Computed values

OsB(10$\bar{1}$2) surface (space group P6$_{3}$/mmc, no. 194) was studied in PBE, where its work function equals 4.98 eV. NbSiS(011) surface (space group Immm, no. 71) was studied in PBE, where its work function equals 4.94 eV. LaIn$_{3}$(111) surface (space group Pm$\bar{3}$m, no. 221) was studied in r2SCAN, where its work function equals 3.63 eV. Within r²SCAN+rVV10, Tl$_{2}$PdSe$_{2}$(110) surface (space group Cmmm, no. 65) is found to have a work function of 4.14 eV. Within PBE, ThSi(001) surface (space group Cmcm, no. 63) is found to have a work function of 2.94 eV. OsPtSi(301) surface (space group Pnma, no. 62) was studied in r2SCAN, where its work function equals 4.85 eV. Within r²SCAN+rVV10, BaCa$_{2}$Pt$_{3}$(010) surface (space group Cmcm, no. 63) is found to have a work function of 2.07 eV. Within PBE, the (001) surface of LaSn (space group Cmcm) is found to have a work function of 3.12 eV. Within PBE, the (010) surface of KNi4Se2 (space group Cmmm) is found to have a work function of 1.43 eV. Within r2SCAN, Zr$_{5}$Al$_{4}$(11$\bar{2}$2) surface (space group P6$_{3}$/mcm, no. 193) is found to have a work function of 4.02 eV. Within PBE, TlTe(111) surface (space group Fm$\bar{3}$m, no. 225) is found to have a work function of 4.98 eV. Within PBE, TaW(001) surface (space group P4/nmm, no. 129) is found to have a work function of 4.06 eV. ThP$_{2}$(11$\bar{1}$) surface (space group P2$_{1}$/m, no. 11) was studied in r²SCAN+rVV10, where its work function equals 3.83 eV. Within r²SCAN+rVV10, Ta$_{7}$Nb$_{2}$Bi(001) surface (space group C2/m, no. 12) is found to have a work function of 4.12 eV. Within r2SCAN, NbGeSb(001) surface (space group P4/nmm, no. 129) is found to have a work function of 4.96 eV. The (100) surface of LiPr2Ni2 (space group P4/mbm) (no spin) was studied in r2SCAN, where its work function equals 2.81 eV. Within PBE, LaThIr$_{2}$(001) surface (space group Pmmn, no. 59) is found to have a work function of 2.48 eV. YScAu(001) surface (space group Pnma, no. 62) was studied in r2SCAN, where its work function equals 2.82 eV. Th$_{2}$SbN$_{2}$(103) surface (space group I4/mmm, no. 139) was studied in r2SCAN, where its work function equals 2.88 eV. Within r2SCAN, NbN(100) surface (space group Fm$\bar{3}$m, no. 225) is found to have a work function of 3.00 eV. In experiments on NbN (Fm-3m), the work function is 4.72 eV (MOCVD film, few at.% C and O). CuZn$_{2}$Te$_{3}$(010) surface (space group Cmc2$_{1}$, no. 36) was studied in PBE, where its work function equals 5.35 eV. Ir$_{2}$Si(111) surface (space group Pnma, no. 62) was studied in r2SCAN, where its work function equals 5.10 eV. CeOs$_{3}$(210) surface (space group Pm$\bar{3}$m, no. 221) was studied in PBE, where its work function equals 3.59 eV. Within r2SCAN, CaYSi$_{2}$(001) surface (space group Pmmn, no. 59) is found to have a work function of 2.01 eV. Within PBE, the (001) surface of B19 WIr (space group Pmma) is found to have a work function of 5.08 eV. Within r²SCAN+rVV10, MoSi2-type Hf$_{2}$Cu(110) surface is found to have a work function of 4.10 eV. Hf$_{3}$Nb$_{2}$B$_{6}$(131) surface (space group Cmmm, no. 65) was studied in r2SCAN, where its work function equals 4.02 eV. Within r²SCAN+rVV10, the (210) surface of rock-salt ThN (space group Fm-3m) is found to have a work function of 2.74 eV. Experiment gives ThN (Fm-3m) a work function of 3.1 eV. Within r2SCAN, the (10-10) surface of Ba3Pd2Tl (space group P-3m1) is found to have a work function of 2.43 eV. Within r2SCAN, Li$_{2}$CuSn(110) surface (space group F$\bar{4}$3m, no. 216) is found to have a work function of 4.01 eV. LaPd$_{2}$In(111) surface (space group Fm$\bar{3}$m, no. 225) was studied in PBE, where its work function equals 3.93 eV. Within r2SCAN, Y$_{2}$RuAl(210) surface (space group Fm$\bar{3}$m, no. 225) is found to have a work function of 3.05 eV.